Simulation summary

Within harmonic transition-state theory on r2SCAN+rVV10//rev-vdW-DF2, the decomposition of surface-bound CH3CH(CH3)OH to surface-bound CH3CH(CH3)O and H on Ru(0001) with 4.9 coadsorbed C2H5 per nm² (surface cell area 1.02 nm²) (remark: the same calculation in rev-vdW-DF2 missed its lab check on clean surfaces' barriers; the layer has a lower arrangement that the search missed; the search may have missed a lower arrangement of the layer; any barrier to entering the layer is left out; may be too fast, as any rise to the separated fragments isn't counted) is found to have a log10 of the reaction probability per collision from the gas (300 °C, if the layer doesn't block it) of -2.1.
the decomposition of surface-bound CH3CH2I to surface-bound CH2CH2I and H on Ir(111) with 7.8 coadsorbed CO per nm² (surface cell area 1.03 nm²) was studied in harmonic transition-state theory on rev-vdW-DF2 (remark: this method missed its lab check on clean surfaces' barriers; the barrier may be too high, as the path starts above the reactants' lowest state; the layer rearranges into a higher form than its reference, and a lower one may exist), where its log10 of the reaction probability per collision from the gas (300 °C, if the layer doesn't block it) equals -11.7.
Within harmonic transition-state theory on RPBE//rev-vdW-DF2, the bond-breaking step MoCl5* → MoCl4* + Cl* on hydrogen-precovered molybdenum (321), 10.8 H nm⁻² (surface cell area 1.11 nm²) (remark: the saddle has no imaginary mode on a rigid slab; the layer rearranges into a higher form than its reference, and a lower one may exist; any barrier to entering the layer is left out; may be too fast, as any rise to the separated fragments isn't counted; further bonds break past the saddle) is found to have a log10 of the reaction probability per collision from the gas (300 °C, if the layer doesn't block it) of 0.0.